In the lab, bulk PdTe (NiAs type, P63/mmc) shows a band gap of 0 eV (a metal, no gap). HSE12s gives the (11-20) surface of kotulskite (PdTe) in P63/mmc (6.2 Å film) a calculated energy gap of 0.0 eV. HSE06 gives the Sc₅Co₄Cu (110) surface in P4/mmm (film thickness 4.3 Å) a calculated energy gap of 0.0 eV. HSE06 predicts that a (110) film of Cs2LiFeCl6 (about 14 Å thick, with F for the outermost Cl) has a calculated energy gap of 3.1 eV. HSE06+D3(BJ) gives Y₂SSe₂ in R3m a calculated energy gap of 2.8 eV. When bulk Co2B (I4/mcm) is measured, the band gap is 0 eV (a metal, no gap). HISS predicts that the (100) surface of Co2B in I4/mcm (9.8 Å film) has a calculated energy gap of 0.0 eV. PBEsol gives the InGa₃AsSb₃ (112̄0) surface in R3m (film thickness 6.5 Å) (remark: doubtful: the gap is so narrow that the bands may be crossed or inverted) a calculated energy gap of 0.1 eV. HSE06 predicts that the PtNi₃Al₄ (100) surface in I4/mmm (film thickness 10.3 Å) has a calculated energy gap of 0.0 eV. PBEsol gives the BeZnS₂ (110) surface in I4̄2d (film thickness 3.6 Å) a calculated energy gap of 3.7 eV. PBEsol predicts that the Cu₂HgSiSe₂Te₂ (110) surface in Fmm2 (film thickness 14.8 Å) has a calculated energy gap of 0.0 eV. HSEsol predicts that the Ti₃Ru₃Ni₂Al₂ (010) surface in Amm2 (film thickness 6.2 Å) has a calculated energy gap of 0.0 eV. r2SCAN+SOC predicts that the Sc₅SbSe₅ (100) surface in C2/m (film thickness 17.3 Å) has a calculated energy gap of 0.0 eV. r2SCAN predicts that the (100) surface of Ir2Co in C2/m (9.3 Å film) has a calculated energy gap of 0.0 eV. HISS gives a (100)-oriented film of BaAl₂S₄ (barium thioaluminate) (≈8-Å-thick layer with the outermost S substituted by O, indices in the ordered crystal's lattice basis) a calculated energy gap of 4.8 eV. HSE06 gives the (110) surface of Ta3Ni2 in I4/mmm (6.7 Å film) a calculated energy gap of 0.0 eV. DD-r2SCANH gives SrCaMo₂O₈ in I4̄ a calculated energy gap of 6.2 eV. r2SCAN+D3(BJ)+SOC gives the HfZr₄C₄N (001) surface in I4/mmm (film thickness 11.6 Å) a calculated energy gap of 0.0 eV.